HSE predicts that Cd4O3S (P-43m) (remark: doubtful: it includes the strain energy of another functional's geometry) has an enthalpy of mixing ΔH_mix from the F-43m end members CdS and CdO of 50.94 meV atom⁻¹.